Computed values

When the ZnSe(110)/Y₃Si₅ interface is calculated with DFT-r2SCAN, the interface energy is -0.505 J m-2.
We ran DFT-r2SCAN on Zr5VC3 (space group C2/m) and found that its magnetization M is 0.0 Bohr magnetons per atom.
We ran G0W0@r2SCAN on ZnIn2SnO6 (space group R3) and found that its calculated minimum direct gap minus fundamental gap from G0W0, excluding exciton binding is 0.06 eV.
We ran r2SCAN+rVV10 with HSE06 band edges on P-421m BaS3(100) on Fm-3m MgO(100), fit 2 and found that its valence band offset Ev(BaS₃) − Ev(MgO) is 0.748 eV and its conduction band offset Ec(BaS₃) − Ec(MgO) is -3.49 eV.
We ran r2SCAN+rVV10 on tetragonal ZrH₂(101) deposited on tetragonal Sr₂Nb₅O₉(001) and found that its ideal work of separation is 1.67 J m-2, its d_min (film–substrate) is 1.97 Å and its Φ(ZrH₂) − Φ(Sr₂Nb₅O₉) is 0.772 eV.
We ran r2SCAN+rVV10 on monolayer HfNBr stacked on monolayer HfNI and found that its areal binding energy is 14.9 meV/Å^2, its interface spacing is 3.66 Å and its interface dipole Δ is -0.0217 eV.
When an orthorhombic HfTe₅(010)/triclinic Bi₄O₇(010) stack is calculated with r2SCAN+rVV10 with HSE06 band edges (remark: this method failed a lab check: a barrier's change between two metals on one substrate), the n-SBH is 1.41 eV and the p-SBH is 0.678 eV.
When rhombohedral Ni₃Se₂(101̄1) deposited on hexagonal Zr₅Si₃(101̄0) is calculated with r2SCAN+rVV10, the ideal work of separation is 3.26 J m-2, the d_min (film–substrate) is 2.20 Å and the Φ(Ni₃Se₂) − Φ(Zr₅Si₃) is 0.987 eV.